Simulation summary

rhombohedral BiCsF6 [R-3] was studied in r2SCAN meta-GGA, where its specific heat capacity at constant volume c_V (T = 298 K) equals 0.380 kJ/(kg K).

Within r2SCAN meta-GGA, LiGa(SeO3)2 [I-42d] is found to have a specific heat capacity at constant volume c_V (T = 298 K) of 0.556 kJ/(kg K).

Within r2SCAN+rVV10, monoclinic ZrSe3 [P21/m] is found to have a specific heat capacity at constant volume c_V (T = 298 K) of 0.288 kJ/(kg K).

Within r2SCAN meta-GGA, monoclinic Sr4LaO10B3 [Cm] is found to have a specific heat capacity at constant volume c_V (T = 298 K) of 0.469 kJ/(kg K).

Within r2SCAN meta-GGA, ZnBeS2 [R3m] is found to have a specific heat capacity at constant volume c_V (T = 298 K) of 0.596 kJ/(kg K).

Ba2CaAg2S4 [C2/m] was studied in r2SCAN+rVV10, where its specific heat capacity at constant volume c_V (T = 298 K) equals 0.324 kJ/(kg K).

Within r2SCAN+rVV10, orthorhombic Ca3Se2S [Immm] is found to have a specific heat capacity at constant volume c_V (T = 298 K) of 0.454 kJ/(kg K).

Within r2SCAN+U, monoclinic NiLiRb5Si2O8 [C2/c] is found to have a specific heat capacity at constant volume c_V (T = 298 K) of 0.480 kJ/(kg K).

monoclinic NaZn(CO3)(OH) [Pc] was studied in r2SCAN meta-GGA, where its specific heat capacity at constant volume c_V (T = 298 K) equals 0.757 kJ/(kg K).

orthorhombic CrAlZnS4 [Imma] was studied in r2SCAN meta-GGA, where its specific heat capacity at constant volume c_V (T = 298 K) equals 0.557 kJ/(kg K).

monoclinic GaCuLaSrO5 [Cm] was studied in r2SCAN meta-GGA, where its specific heat capacity at constant volume c_V (T = 298 K) equals 0.420 kJ/(kg K).

monoclinic RhBiLi4O6 [C2] was studied in r2SCAN meta-GGA, where its specific heat capacity at constant volume c_V (T = 298 K) equals 0.541 kJ/(kg K).